Computed values

Q: What does PBEsol give for AgHfNb [P4/nmm]?
A: The electronic DOS in a window of about ±0.2 eV centered on the Fermi energy is 0.780 states/eV per atom.

Q: What does SevenNet-0 (machine-learned potential) give for GeHfO8Si2 [Cmm2]?
A: The GH is 129.9 GPa, the VRH Young's modulus is 330.1 GPa, the isotropic Poisson ratio (VRH) is 0.271, the longitudinal wave velocity of the polycrystalline aggregate is 8.130 km/s, the transverse wave speed cT in a polycrystalline solid is 4.558 km/s and the Debye temperature derived from elastic moduli is 709.8 K.

Q: What does r2SCAN+D3(BJ)-ATM give for a neutral vacant O site (next to 1 Ge, 1 Hf and 1 Si) in GeHf2O8Si [Cmmm] (24 atoms per supercell)?
A: The calculated largest gap near EF is 2.219 eV and the calculated HOMO-LUMO energy gap ΔEHL is 2.219 eV.

Task: estimate the PBEsol result for Cu2PdY4Zn [R-3m].
Answer: bulk modulus B0 80 GPa

Q: What does PET-MAD-S 1.6 (machine-learned potential) give for N4ScZr4 [I4/m]?
A: The second-order elastic constant C44 is 125.1 GPa, the isotropic Poisson ratio (VRH) is 0.216, the longitudinal wave velocity of the polycrystalline aggregate is 7.595 km/s, the transverse wave speed cT in a polycrystalline solid is 4.569 km/s and the Debye temperature derived from elastic moduli is 633.3 K.

Task: estimate the r2SCAN result for the (010) surface of NaAuSe2 [P21/c] (8.4 Å film).
Answer: average nearest-neighbor distance ⟨dNN⟩ 2.592 angstrom, slab thickness d between the centres of the outermost atoms 6.092 angstrom and smallest interatomic separation 2.426 angstrom

Task: estimate the optB88-vdW result for Si on the S site in 1T-NbS2 [P-3m1] (doped with 12.5% silicon).
Answer: electronic DOS in a window of about ±0.4 eV centered on the Fermi energy 0.512 states/eV per atom

Q: What does HSE06 give for Pd on the Cu site in stannite Cu2HgSiTe4 (doped with 25% palladium)?
A: The calculated largest gap near EF is 0.406 eV and the calculated HOMO-LUMO energy gap ΔEHL is 0.000 eV.

Task: estimate the BEEF-vdW result for a neutral vacant Ba site (3-fold site) in Ba9In4 [P-1] (26 atoms per supercell).
Answer: electronic DOS in a window of about ±0.4 eV centered on the Fermi energy 1.203 states/eV per atom

Task: estimate the r2SCAN0 result for N on the O site (site 6 of 12) in gamma-CuMoO4 (1/24 substitution) (remark: doubtful).
Answer: calculated largest gap near EF 1.828 eV

Task: estimate the PBEsol+DMFT result for La on the Sr site in NNi2Si2Sr [I4/mmm] (1/5 substitution).
Answer: largest long-lived d-shell local moment in the paramagnetic state 0.053 Bohr magnetons and max. d-shell μ_inst 0.974 Bohr magnetons

Q: What does PBEsol give for Ag6Pt5 (001) [C2/m] (d_slab = 13.3 Å)?
A: The electronic DOS in a window of about ±0.2 eV centered on the Fermi energy is 0.533 states/eV per atom.

Q: What does PBEsol give for AlSr (11-20) [R-3m] (d_slab = 4.5 Å)?
A: The surface energy is 0.70 J m⁻².

Measurements on O5V2 (Pmmn) find an electron affinity of 6.46 eV.
Task: estimate the r2SCAN+rVV10 result for an atomically thin sheet of O5V2 [P21/c] (1 monolayer).
Answer: E_vac − E_CBM 6.45 eV

Q: What does r2SCAN give for SiTaV (100) [P4/nmm] (d_slab = 12.3 Å)?
A: The calculated VBM–CBM gap is 0.00 eV.

Task: estimate the r2SCANh result for N on the O site (site 4 of 4) in Cu2O10P2U [C2/m] (1/20 substitution) (remark: doubtful).
Answer: calculated largest gap near EF 2.444 eV